zinc-blende InP (space group F-43m), Cd on In's site next to P on In's site, charge +1, atom: P with 4 P at 2.21 to 2.25 Å, part of the defect; r2SCAN ΔSCF (remark: such values missed their lab check, which had only other elements; one k-point can split like atoms by about 0.3 eV); P 2p binding energy shift with respect to the pristine bulk 3.50 eV; P 2p initial-state CLS vs. defect-free bulk 3.34 eV; final-state contribution to the P 2p core-level shift relative to the perfect crystal 0.16 eV